CCSD(T)//ωB97X-D3(BJ) run on electron-impact dissociative attachment of TaCl4 gas forming TaCl3 and Cl⁻ (remark: not checked against measurements; a ground state's spin is unsure) finished: thermochemical threshold at 0 K = 0.74 eV
optB88-vdW//r2SCAN+rVV10 run on hydroxylated monoclinic ZrO2(-111) with 4.5 bridging OH nm⁻², reaction O-[C5H13O2Si]* + Ru(EtCp)2 → O-Ru(EtCp)* + [C5H13O2Si]EtCp* (Ru(EtCp)2 = bis(ethylcyclopentadienyl)ruthenium) at a full inhibitor layer of trimethoxy(propyl)silane (bound by Si(nPr)(OMe)3 + H* → SiC5H13O2* + CH4O; 2.3 per nm²), less one molecule per cell,, lateral cell area: 1.33 nm² (remark: not checked against measurements) finished: TS energy relative to separated reactants = 2.36 eV, activation energy E_a referenced to the adsorbed state = 3.81 eV, reaction energy to the adsorbed products, relative to the separated reactants = 2.21 eV
rev-vdW-DF2 with spin-orbit coupling run on ZrSe2(1L)/Ga2Se3(1L) stack (polar Ga2Se3, α-In2Se3 prototype), cells: 1×1 on 1×1, polar layer: strained to match, dipole toward ZrSe2, fourfold side at the interface (remark: not checked against measurements; rough, as the gap is nearly or fully closed) finished: VBM energy at 0.28 of the Γ→M path referenced to the vacuum level above = -5.363 eV, layer 1 character of the valence-band maximum (bottom layer = 1) = 100 %, layer 2 character of the valence-band maximum (bottom layer = 1) = 0.00 %, M-point conduction-band minimum (CBM) measured from the upper-surface vacuum level = -5.368 eV, CBM weight on layer 1 from the bottom = 2 %, CBM weight on layer 2 from the bottom = 98 %
HSE06 at r2SCAN's lattice run on 4H-silicon carbide, P–O complex (PSi–OC), 4H polytype, charge +1, Cs symmetry, atom: the defect's O, with 3 Si as neighbours finished: highest single-atom vibrational wavenumber with all other atoms frozen = 554 cm-1
HSE06 ΔSCF on r2SCAN+rVV10 geometries run on silanol-terminated SiO2 (α-cristobalite, (101) face) with 4.9 single ≡Si–OH sites per nm², C atom (bonded to 2 H, and to O and Si of the surface) of intact adsorbed CH2, surface coverage 0.61 nm⁻² (remark: its lab check passed, but had no case like this; at best metastable, as a reacted form is lower) finished: C 1s binding energy (referenced to the vacuum level of the adsorbate-free surface, calibrated to one measured line) = 291.47 eV
rev-vdW-DF2 run on O_Se in free-standing monolayer 1T-ZrSe2 (remark: not checked against measurements) finished: ΔH_f(q = 0) vs O2 gas and solid Se = -2.89 eV
scalar-relativistic PBE0 run on single gas-phase pair of neutral Ge and Cd atoms, lowest-lying state found, unrestricted orbitals (remark: the basis may hold a barely bound electron too tightly; unlike r2SCAN's) finished: N_α − N_β at R = 0.35 Å = 2
r2SCAN+rVV10 run on Y2O3 in the amorphous state, reaction Y-O + H2O → Y-OH + H-O of one molecule with one Y-O bond, at one 2.27 Å bond picked for a low product and as typical, with the attacked Y bonded to 7 O, and the leaving O to 4 Y at angles of 93°, 123° and 133° to the bond, with the molecule beside it, before it reacts (remark: a learned potential made the glass; other bonds change too) finished: Bader charge on the attacked Y atom = 2.26 e, Bader charge on the leaving O atom = -1.44 e, Bader charge q of the O from the incoming molecule = -1.38 e, net atomic charge of the transferred H from Bader analysis = 0.61 e